With r²SCAN, we obtain for O on C's site next to interstitial H in 4H-SiC (space group P63mc) (4H polytype, charge -1, C1 symmetry, atom: the defect's O, with 2 Si as neighbours) a Si–O–Si bond angle of 147 °. With binary-encounter-Bethe (BEB) theory on Hartree-Fock orbitals with an ωB97M-V threshold, we obtain for gaseous IrCp(CO) (name: carbonyl(cyclopentadienyl)iridium) (remark: not checked against measurements; Hartree-Fock's electronic state may differ from DFT's; a ground state's spin is unsure) a 8 eV total electron ionisation (EI) cross-section of 0.138 Å², a 10 eV total electron ionisation (EI) cross-section of 0.728 Å², a 12 eV total electron ionisation (EI) cross-section of 1.70 Å², a 15 eV total electron ionisation (EI) cross-section of 3.48 Å², a 20 eV total electron ionisation (EI) cross-section of 7.02 Å² and a 30 eV total electron ionisation (EI) cross-section of 12.7 Å². With HSE, we obtain for C replacing Al (C_Al) in α-Al2O3 (space group R-3c, rhombohedral) (charge state 0, 1 unpaired spin, C displaced from the lattice site) a distance r(C–O) to the 3 nearest O atoms adjacent to C or to its site before relaxation of 1.40 Å, a spring constant for stretching between carbon and each of the 3 closest oxygen atoms adjacent to it or to its initial position of 17.0 eV/Å², a carbon–oxygen separation for the 4th to 6th nearest O atoms in the combined coordination environment of C and its original site of 2.62 Å and a stretching constant k(C–O) for the 4th–6th nearest O among atoms neighboring C or its starting site of 0.1 eV/Å². Calculations on the gas-phase reaction CuCl(py) → CuCl + pyridine (py: pyridine) with a collision-limit estimate on r2SCAN-D4//PBE0-D3(BJ) (remark: not checked against measurements) yield a common logarithm of an upper bound on the high-pressure-limit rate constant in s⁻¹ at 200 °C of -5.7, a common logarithm of an upper bound on the high-pressure-limit rate constant in s⁻¹ at 300 °C of -1.6 and a common logarithm of an upper bound on the high-pressure-limit rate constant in s⁻¹ at 400 °C of 1.3. Calculations on the cleavage of the Si–Ge bond by aqueous F⁻ in the SiH(OH)2-GeH3 cluster model of SiGe (associative pathway, 3 additional explicit waters, etchant concentration 1 mol/L) with r2SCAN-D4/SMD//B3LYP-D4 (remark: this method missed its lab check) yield a ΔG of the reactant complex vs. separated reactants (25 °C) of 5.2 kJ/mol, a Gibbs free energy of the first transition state (Si-F bond formation) relative to the separated reactants at 25 °C of 36.3 kJ/mol, a ΔG(INT1, adduct) at 25 °C relative to separated reactants of 28.4 kJ/mol, a relative Gibbs energy ΔG of INT2 (bond cleaved, incoming group bound to the central atom, 25 °C, separated reactants as zero) of -6.8 kJ/mol, a ΔG(TS3, H transfer) vs. separated reactants at 25 °C of -5.3 kJ/mol and a ΔGPC relative to isolated reactants (T = 25 °C) of -74.2 kJ/mol. Calculations on one impact of a neutral 66 eV Ar atom on graphite(0001) (incident along the normal, on a line that passes 0.70 Å from C at the top and 0.72 Å from C at the top, slab at 0 K) with PBEsol molecular dynamics (remark: not checked against measurements; one trajectory, not a mean) yield a maximum penetration depth of Ar below the topmost surface atom (negative if above it) of 2.73 Å and a greatest recoil energy of any of the slab's atoms of 12.11 eV. With B2GP-PLYP-D3(BJ)//ωB97X-D3(BJ), we obtain for the gas-phase dissociative ionization e⁻ + MgFCl → MgF⁺ + Cl + 2 e⁻ (remark: not checked against measurements) a thermochemical threshold at 0 K of 12.55 eV. With r2SCAN+rVV10, we obtain for Br-for-Te substitution in a freestanding monolayer of GaTe (remark: such values missed their lab check) a trap level Et − Ev (+1/0) of 1.26 eV, a trap depth Ec − Et (+1/0) of 0.59 eV, a charge-state transition energy E(+1/0) on the absolute vacuum scale of -4.28 eV, a trap level Et − Ev (0/-1) of 1.58 eV, a trap depth Ec − Et (0/-1) of 0.27 eV and a charge-state transition energy E(0/-1) on the absolute vacuum scale of -3.96 eV.